First-principles data

When P on O's site in beta-Ga2O3 (C2/m) (threefold (two tetrahedral Ga neighbors) O site, charge -1, P relaxed off the site, no free-carrier scattering, 1e20 defects/cm³, averaged over directions) is calculated with r2SCAN + T-matrix and Boltzmann transport (remark: this method missed its lab check on dopants that give free carriers; the defect's scattering is probably a little low), the lattice contribution to thermal conductivity at 300 K including boundary scattering with L_b = 20 nm is 5.05 W/(m K), the lattice contribution to thermal conductivity at 300 K including boundary scattering with L_b = 100 nm is 7.72 W/(m K) and the lattice contribution to thermal conductivity at 300 K including boundary scattering with L_b = 1000 nm is 11.5 W/(m K).
When a vanadium interstitial in Si (elemental silicon) (q = +2, 3 unpaired spins, without phonon-carrier scattering) is calculated with HSE06 (partly with r2SCAN force constants) + T-matrix and Boltzmann transport (remark: the same calculation in r2SCAN missed its lab check on dopants that give free carriers; leaves out scattering by the defect's spin or reorientation), the lattice thermal conductivity κ_L (300 K, 1e17 defects/cm³) is 174 W/(m K), the lattice thermal conductivity κ_L (300 K, 1e18 defects/cm³) is 172 W/(m K), the lattice thermal conductivity at 300 K for a defect concentration of 1 × 10¹⁹ cm⁻³ is 158 W/(m K), the lattice heat conductivity for 1 × 10²⁰ defects per cubic centimetre at 300 K is 101 W/(m K) and the lattice thermal conductivity at 300 K for a defect concentration of 1 × 10²¹ cm⁻³ is 40.7 W/(m K).
When interstitial O in 4H-SiC (P63mc) (4H polytype, charge -2, no free-carrier scattering, 1e20 defects/cm³) is calculated with r2SCAN + T-matrix and Boltzmann transport (remark: this method missed its lab check on dopants that give free carriers; the defect's scattering is probably a little low), the κ_L (⊥ c, 300 K) is 280 W/(m K) and the κ_ph(300 K) along c is 242 W/(m K).
We ran r2SCAN + T-matrix and Boltzmann transport on aluminum incorporated on the indium sublattice in InN (indium mononitride) (charge state 0, defect concentration 1×10²⁰ cm⁻³, orientational average) (remark: this method missed its lab check) and found that its lattice contribution to thermal conductivity at 300 K including boundary scattering with L_b = 20 nm is 9.88 W/(m K), its lattice contribution to thermal conductivity at 300 K including boundary scattering with L_b = 100 nm is 21.5 W/(m K) and its lattice contribution to thermal conductivity at 300 K including boundary scattering with L_b = 1000 nm is 41.3 W/(m K).
When tin incorporated on the aluminum sublattice in AlN (aluminium nitride) (charge state +1, free-carrier scattering neglected, directionally averaged) is calculated with HSE06 (partly with r2SCAN force constants) + T-matrix and Boltzmann transport (remark: the same calculation in r2SCAN missed its lab check on dopants that give free carriers; the defect's scattering is probably a little low), the lattice thermal conductivity κ_L (300 K, 1e17 defects/cm³) is 338 W/(m K), the lattice thermal conductivity κ_L (300 K, 1e18 defects/cm³) is 325 W/(m K), the lattice thermal conductivity at 300 K for a defect concentration of 1 × 10¹⁹ cm⁻³ is 262 W/(m K), the lattice heat conductivity for 1 × 10²⁰ defects per cubic centimetre at 300 K is 136 W/(m K) and the lattice thermal conductivity at 300 K for a defect concentration of 1 × 10²¹ cm⁻³ is 41.8 W/(m K).
We ran PBEsol (partly with r2SCAN force constants) + T-matrix and Boltzmann transport on Be on Zn's site in wurtzite ZnO (P63mc) (neutral, 1e20 defects/cm³, averaged over directions) (remark: the same calculation in r2SCAN missed its lab check) and found that its lattice contribution to thermal conductivity at 300 K including boundary scattering with L_b = 20 nm is 9.05 W/(m K), its lattice contribution to thermal conductivity at 300 K including boundary scattering with L_b = 100 nm is 17.0 W/(m K) and its lattice contribution to thermal conductivity at 300 K including boundary scattering with L_b = 1000 nm is 27.8 W/(m K).
We ran HSE06 (partly with r2SCAN force constants) + T-matrix and Boltzmann transport on phosphorus incorporated on the nitrogen sublattice in GaN (gallium mononitride) (electrically neutral, 1x10^20 defects/cc) (remark: the same calculation in r2SCAN missed its lab check) and found that its κ_L (⊥ c, 300 K) is 164 W/(m K) and its κ_ph(300 K) along c is 162 W/(m K).
When tin incorporated on the gallium sublattice in ZnInGaO₄ (IGZO) (R3m, No. 160) (orientationally averaged, ordered configuration, 1×10²⁰ cm⁻³ defects in the +1 charge state, without scattering by free carriers) is calculated with HSE06 (partly with r2SCAN force constants) + T-matrix and Boltzmann transport (remark: the same calculation in r2SCAN missed its lab check on dopants that give free carriers; the defect's scattering is probably a little low; the real, disordered material conducts heat much less well), the lattice contribution to thermal conductivity at 300 K including boundary scattering with L_b = 20 nm is 5.53 W/(m K), the lattice contribution to thermal conductivity at 300 K including boundary scattering with L_b = 100 nm is 9.90 W/(m K) and the lattice contribution to thermal conductivity at 300 K including boundary scattering with L_b = 1000 nm is 16.9 W/(m K).
We ran PBEsol (partly with r2SCAN force constants) + T-matrix and Boltzmann transport on germanium incorporated on the aluminum sublattice in α-aluminum(III) oxide (R3̄c, No. 167) (q = +1, n_def = 1 × 10²⁰ cm⁻³, no scattering by free carriers) (remark: the same calculation in r2SCAN missed its lab check on dopants that give free carriers; the defect's scattering is probably a little low) and found that its κ_L (⊥ c, 300 K) is 31.7 W/(m K) and its κ_ph(300 K) along c is 31.8 W/(m K).
When nitrogen incorporated on the oxygen sublattice in rutile germanium(IV) oxide (neutral spin-1/2 center, direction-averaged) is calculated with r2SCAN + T-matrix and Boltzmann transport (remark: this method missed its lab check; leaves out scattering by the defect's spin or reorientation), the lattice thermal conductivity κ_L (300 K, 1e17 defects/cm³) is 53.5 W/(m K), the lattice thermal conductivity κ_L (300 K, 1e18 defects/cm³) is 53.5 W/(m K), the lattice thermal conductivity at 300 K for a defect concentration of 1 × 10¹⁹ cm⁻³ is 53.4 W/(m K), the lattice heat conductivity for 1 × 10²⁰ defects per cubic centimetre at 300 K is 52.1 W/(m K) and the lattice thermal conductivity at 300 K for a defect concentration of 1 × 10²¹ cm⁻³ is 44.0 W/(m K).
We ran HSE06 (partly with r2SCAN force constants) + T-matrix and Boltzmann transport on a silicon interstitial in zincblende boron monophosphide (F4̄3m, No. 216) (electrically neutral, 1x10^20 defects/cc) (remark: the same calculation in r2SCAN missed its lab check; from a small supercell, whose images affect the defect strongly) and found that its lattice contribution to thermal conductivity at 300 K including boundary scattering with L_b = 20 nm is 25.6 W/(m K), its lattice contribution to thermal conductivity at 300 K including boundary scattering with L_b = 100 nm is 53.1 W/(m K) and its lattice contribution to thermal conductivity at 300 K including boundary scattering with L_b = 1000 nm is 91.9 W/(m K).
We ran HSE06 (partly with r2SCAN force constants) + T-matrix and Boltzmann transport on C on Al's site in zinc-blende AlAs (F-43m) (neutral, 1 unpaired electron, 1e20 defects/cm³) (remark: the same calculation in r2SCAN missed its lab check; leaves out scattering by the defect's spin or reorientation; the change in the bonds probably reaches beyond the atoms calculated; from a small supercell, whose images affect the defect strongly) and found that its lattice contribution to thermal conductivity at 300 K including boundary scattering with L_b = 20 nm is 7.74 W/(m K), its lattice contribution to thermal conductivity at 300 K including boundary scattering with L_b = 100 nm is 18.2 W/(m K) and its lattice contribution to thermal conductivity at 300 K including boundary scattering with L_b = 1000 nm is 36.8 W/(m K).
When selenium incorporated on the nitrogen sublattice in β-trisilicon tetranitride (+1 charged defects on the threefold-axis N site (2c), 1×10^20 per cm³, phonon scattering by free carriers not included) is calculated with r2SCAN + T-matrix and Boltzmann transport (remark: this method missed its lab check on dopants that give free carriers; the defect's scattering is probably a little low; this method makes the pure crystal's conductivity far too high), the κ_L (⊥ c, 300 K) is 63.6 W/(m K) and the κ_ph(300 K) along c is 132 W/(m K).
When chromium incorporated on the boron sublattice in cubic boron nitride (q = +1, S = 2/2, without phonon–carrier scattering, n_def = 1×10²⁰ cm⁻³) is calculated with HSE06 (partly with r2SCAN force constants) + T-matrix and Boltzmann transport (remark: the same calculation in r2SCAN missed its lab check on dopants that give free carriers; the defect's scattering is probably a little low; leaves out scattering by the defect's spin or reorientation; from a small supercell, whose images affect the defect strongly), the lattice contribution to thermal conductivity at 300 K including boundary scattering with L_b = 20 nm is 58.1 W/(m K), the lattice contribution to thermal conductivity at 300 K including boundary scattering with L_b = 100 nm is 142 W/(m K) and the lattice contribution to thermal conductivity at 300 K including boundary scattering with L_b = 1000 nm is 245 W/(m K).
We ran PBEsol (partly with r2SCAN force constants) + T-matrix and Boltzmann transport on Ti on C's site in C (Fd-3m) (neutral, 1e20 defects/cm³) (remark: the same calculation in r2SCAN missed its lab check; from a small supercell, whose images affect the defect strongly) and found that its lattice contribution to thermal conductivity at 300 K including boundary scattering with L_b = 20 nm is 60.4 W/(m K), its lattice contribution to thermal conductivity at 300 K including boundary scattering with L_b = 100 nm is 149 W/(m K) and its lattice contribution to thermal conductivity at 300 K including boundary scattering with L_b = 1000 nm is 271 W/(m K).
We ran PBEsol (partly with r2SCAN force constants) + T-matrix and Boltzmann transport on a magnesium interstitial in GaAs (gallium monoarsenide) (q = +2, n_def = 1 × 10²⁰ cm⁻³, no scattering by free carriers) (remark: the same calculation in r2SCAN missed its lab check on dopants that give free carriers; the defect's scattering is probably a little low) and found that its κ_lat at 300 K with defect-induced IFC changes alone (defect mass set to zero) is 26.7 W/(m K).